Simulation summary

Crystal	Symmetry	Case	Theory	Remark	Result
hydroxylated monoclinic HfO₂(001) (bridging OH density 7.6 nm⁻²)	-	band of the antisymmetric Hf-O stretch of OH bonded to two Hf (4 modes per cell) at the reacting site after the step O-H* + MoO2Cl2 → O-MoO2Cl* + HCl, slab model with a cell area of 1.1 nm²	rev-vdW-DF2	such values missed their lab check in r2SCAN+rVV10; the product may have lower forms; less sure, as it couples to atoms that were held	intensity-weighted average harmonic wavenumber 509 cm⁻¹
the gas-phase ligand exchange Mo(N(CH3)2)4 + SiH2I2 → Mo(N(CH3)2)3I + SiH2IN(CH3)2	-	-	r²SCAN-D4//ωB97X-D3(BJ)	not checked against measurements; part of the path wasn't followed, so the barrier may be higher; one step's saddle wasn't found in DFT	H(TS) − ΣH(isolated starting reactants) at 298 K for step 2 of 2 on the singlet path 20.9 kJ mol⁻¹
F-covered (15.3 per nm²) rearranged C54-TiSi₂(001), starting from the bare surface	-	reaction HF(g) → F(surface) + 1/2 H2(g), in-plane supercell area: 1.57 nm2	rev-vdW-DF2//r²SCAN+rVV10	not checked against measurements; a rebuilt layer, which a real surface needn't reach	average reaction energy from zero to this coverage -1.43 eV
amorphous Ga-Zn oxide (Ga:Zn = 2:1)	-	O atom (bonded to 3 Ga; 3.00 Å from the defect) at interstitial H (charge -1; as a hydroxyl; nearest metals Ga at 2.4 Å, Ga at 2.6 Å, Ga at 2.8 Å, Ga at 2.9 Å and Ga at 3.1 Å)	HSE06 on r²SCAN geometries	such values missed their lab check; a learned potential made the glass; metals trap two of the electrons	C_Q(¹⁷O) 6.01 MHz
gaseous Fe(OAc)3	-	name: tris(acetato)iron	ωB97X-D3(BJ)	-	Hirshfeld partial charge on iron 0.62 e; Hirshfeld charge on each acetato ligand -0.21 e; integrated spin density on the Fe atom (Hirshfeld partitioning) 4.22; Hirshfeld spin population on each acetato ligand 0.26
tetragonal hafnium(IV) silicate	I4₁/amd	F replacing O adjacent to La replacing Hf (F_O–La_Hf), charge -1, spin 1/2, about Cs symmetry, nucleus: O with 1 Si at 1.64 Å and 2 Hf at 2.08 to 2.18 Å, 1.64 Å from the atom with the most spin	HSE06	this charge is never the stable one	l = 1 component of the spin population in the atom's PAW sphere 0.042 electrons
O vacancy with added 2 H near the interface of SiO2 on the polar faces of 4H-SiC	-	in a-SiO₂ 0.7 Å from interface 2, the C-face 4H-SiC(0001̄)/a-SiO₂ interface	r2SCAN	one site in one model; shallow levels aren't counted	charge state stable throughout the bandgap of 4H-SiC 0.00 e
HF-induced splitting of In(OH)₂(H₂O)-OIn(OH)₂(H₂O) (In₂O₃ model cluster) at its In–O bond under aqueous conditions	-	pathway with the entering group first bound to the metal, at 1 M etchant with 3 more explicit waters	PBE0-D3(BJ)/SMD//B3LYP-D4	this method missed its lab check; includes the metal's uptake of water; the metal may hold too few waters; forms with a further bridge, which can be much lower, were left out	activation free energy from the separated reactants to the first transition state (In–F bond formation) at 25 °C -20.4 kJ mol⁻¹; ΔG of TS2 vs. separated reactants (In–O cleavage, 25 °C) -40.0 kJ mol⁻¹
melt-quenched amorphous InGaZnO₄ (quench rate 3 K/ps)	-	Ga atom (neighbours O at 1.82, 1.83, 1.88 and 1.96 Å; nearest metal Zn at 2.91 Å; 2.09 Å from the defect) at an O vacancy (charge +2; the missing O was bonded to 2 In and 1 Ga; nearest metals In at 2.0 Å, Ga at 2.1 Å, Ga at 2.5 Å, In at 2.7 Å and Ga at 3.3 Å)	r²SCAN ΔSCF	not checked against measurements; a learned potential made the glass; without the cell's charged background, about 0.2 eV higher per unit of positive charge	Ga 2p core-level shift (CLS) from the mean Ga binding energy in the pristine film 0.13 eV
initially bare tetragonal SrTiO3(001), SrO-ended, after adsorbing 7.4 HBr per nm²	-	1.21 nm² cell	r²SCAN+rVV10	a rebuilt layer, which a real surface needn't reach	average Bader charge, before surface modification, on surface Sr atoms that receive 1 added Br 1.61 e; ⟨q_Bader⟩ after modification, surface Sr coordinated by 1 added Br 1.64 e; initial mean bond distance to back-bonded O neighbors, intact bonds, for surface Sr that takes up 1 added Br 2.677 Å; mean bond distance from surface Sr carrying 1 added Br to its back-bonded O neighbours, intact bonds, after modification 2.696 Å
S-decorated O vacancy near the interface of amorphous La₂O₃ on amorphous SiO₂	-	0.5 angstroms inside the La₂O₃ (amorphous) from interface 1	HSE06	one site in one model; not checked against measurements	binding energy with respect to atomic S (positive = exothermic binding), q = +1 → +1 3.87 eV; binding energy with respect to atomic S (positive = exothermic binding), q = 0 → 0 5.08 eV; binding energy of S relative to a free S atom (positive if bound), Fermi level at midgap of amorphous La₂O₃ 5.08 eV
polar orthorhombic (Pca21) HfO₂ with Sc on 6.25% of the cation sites and compensating vacancies on 1.56% of the O sites	-	+3% biaxially strained (001) film, disorder represented by a single Hf₃₀Sc₂O₆₃ SQS, concerted polarization flip via Pbcm as the oxygens pass between cations from one side of their plane to the other	r2SCAN	the same calculation in r2SCAN+rVV10 missed its lab check; real films switch at far lower fields	intrinsic coercive field for forward switching, from the steepest slope of the energy path 18.3 MV/cm; intrinsic switching field from the maximum slope of the energy path, backward 18.1 MV/cm
(0001) face of beta-Si₃N₄ carrying 6.0 NH₂ sites and 6.0 NH sites per nm²	-	band of the antisymmetric Si-O stretch of O bonded to C and Si (mixed with the skeletal bend at Si bonded to C, N and two O; one mode per cell) at the reacting site after the step N-H* + Si(nPr)(OMe)3 → N-Si(nPr)(OMe)2* + MeOH, slab model with a cell area of 1.5 nm²	PBEsol	not checked against measurements; the product may have lower forms; rough, from few k-points	IIR per cell (in-plane, x + y) 220 km/mol
HfZrO4	Pc	Sc on Hf's site next to interstitial H, net spin 1 μB at charge +1 and 0 μB at charge 0, in a metastable form at charge +1	HISS + one-dimensional multiphonon theory with HSE06 coupling	the host also self-traps holes; such values missed their lab check badly, and real capture can be far faster	σp (direct multiphonon, 300 K, q = 0) 1.3e-14 cm²
wurtzite AlN	P63mc	Be on Al's site, net spin 1 μB at charge 0 and 0 μB at charge -1	HSE06	such values missed their lab check	energy of the effective phonon mode at charge 0, 1D configuration coordinate for the 0/-1 transition 46 meV; reorganization energy in charge state -1, from the optimized geometry of charge state 0 1.29 eV; dimensionless Huang–Rhys coupling constant S for the defect relaxing in charge state -1 from its charge 0 geometry 19; energy of the effective phonon mode at charge -1, 1D configuration coordinate for the 0/-1 transition 64 meV; spectral width of the emission at T = 0 K (e⁻ capture, initial q = 0) 0.56 eV
Cu(111) (clean surface)	-	Co atom (bonded to 5 C, and to Cu of the surface; one of 2 alike) of intact adsorbed Co2(CO)8, at a coverage of 1.14/nm²	r²SCAN+rVV10	at best metastable, as a reacted form is lower	minimum bond distance r_min(Co–C) 1.76 Å; longest Co–C bond length 1.98 Å; bond length between adsorbate Co and surface Cu 2.65 Å; vertical distance above the highest heavy atom of the adsorbate-free surface 2.3 Å
α-aluminum(III) oxide	R3̄c	Ga replacing Al adjacent to Ge replacing Al (Ga_Al–Ge_Al), charge 0, spin 1/2, about C3 symmetry, nucleus: O with 4 Al at 1.84 to 1.99 Å, 4.19 Å from the atom with the most spin, mean of 3 alike	r²SCAN on HSE06 geometries	this charge is never the stable one; in a test radical the isotropic part was over 25% off the all-electron value	¹⁷O isotropic hyperfine coupling constant -6.46 MHz; axial component of the ¹⁷O hyperfine tensor, (A∥ − A_iso)/2 -0.87 MHz
shorted FeCAP made of (111)-oriented Pca21 HfO₂ and Ru(0001) electrodes	-	6 cation planes thick, hcp Ru strained to fit the film, abrupt single-domain model, polarization counted from cubic fluorite, with 1/2 O added for each outermost cation at its top interface, at the bottom electrode	PBEsol on r²SCAN+rVV10 geometries	the same calculation in r2SCAN+rVV10 missed its lab check; includes any change in the interface's bonding	ΔΦB for electrons (P away from electrode − P toward electrode) -0.10 eV
tetragonal titanium(IV) oxide	P4₂/mnm	rutile type, shear system (010)[001], other stress components held at zero	r2SCAN	past the first instability in r2SCAN	strain energy at 3.5% shear strain 5.1 meV atom⁻¹; strain energy at 7% shear strain 20.3 meV atom⁻¹; strain energy at 10.5% shear strain 45.3 meV atom⁻¹; strain energy at 14% shear strain 79.6 meV atom⁻¹; strain energy at 17.5% shear strain 122.7 meV atom⁻¹; strain energy at 21% shear strain 173.6 meV atom⁻¹
gaseous AlCl2(OSiH3)	-	name: dichloro(siloxo)aluminium	binary-encounter-Bethe (BEB) theory on G0W0 levels//ωB97X-D3(BJ)	not checked against measurements	total electron-impact ionization cross section Q_ion(12 eV) 0.0118 Å²; total electron-impact ionization cross section Q_ion(15 eV) 1.57 Å²; total electron-impact ionization cross section Q_ion(20 eV) 5.23 Å²; total electron-impact ionization cross section Q_ion(30 eV) 10.2 Å²; total electron-impact ionization cross section Q_ion(50 eV) 14.0 Å²; total electron-impact ionization cross section Q_ion(70 eV) 14.6 Å²
m-zirconium(IV) oxide	-	Ge replacing Zr (Ge_Zr), charge state q = 0	r2SCAN	-	distance of the germanium atom from its nominal lattice position 0.23 Å
Ta on the Si site at the Σ11 (113)[11̄0] symmetric tilt grain boundary in fluorite NiSi₂	-	substitutional at the most open Si site, one solute per 0.72 nm²	r2SCAN	not checked against measurements; the solute relaxes over 1 Å off that site	segregation energy from its most stable form, off the lattice sites beside an empty Si site, in bulk NiSi2 (negative if bound) -0.09 eV
hydroxylated α-cristobalite SiO₂(101) (single silanols, 4.9 OH/nm²)	-	band of the rock of CH3 bonded to N (mixed with the antisymmetric N-C stretch of CH3 bonded to N; the 3rd highest in wavenumber of 3 such; 2 modes per cell) at the reacting site after the step Zr-O-H* + Hf(NMe2)4 → Zr-O-Hf(NMe2)3* + HNMe2 (earlier: ZrCl4 binds at O-H and loses Cl as HCl, then H2O replaces the grafted group's Cl with OH, releasing HCl (three times)), slab model with a cell area of 1.6 nm²	rev-vdW-DF2	such values missed their lab check in r2SCAN+rVV10; the product may have lower forms	intensity-weighted average harmonic wavenumber 1037 cm⁻¹
amorphous ternary oxide containing indium and gallium in a mole ratio of 1 to 2	-	O atom (bonded to 1 In and 3 Ga; to 1 In and 2 Ga without the defect; 3.87 Å from the defect) at an O vacancy (charge 0; the missing O was bonded to 1 In and 2 Ga; nearest metals In at 1.6 Å, Ga at 1.7 Å, Ga at 2.4 Å, Ga at 3.2 Å and Ga at 3.7 Å)	r2SCAN	not checked against measurements; a learned potential made the glass; with the core hole its sign may differ	initial-state ΔBE(O 1s) vs. the O mean in the defect-free film 0.39 eV; defect-induced initial-state shift in the O 1s binding energy of the same atom 0.33 eV